Calculated properties

HSE06//r²SCAN+rVV10 run on hydroxylated monoclinic HfO2(-111) with terminal and bridging OH coverages of 2.3 and 2.3 per nm², in which 1.5 OH per nm² have been replaced by Cl, reaction OH(surface) + HCl(g) → Cl(surface) + H2O(g), 1.31 nm² cell (remark: not checked against measurements) finished: coverage-averaged reaction energy, 0 → this coverage = -0.48 eV, mean energy of reaction for raising the coverage from 0.8 per nm² to this value = -0.55 eV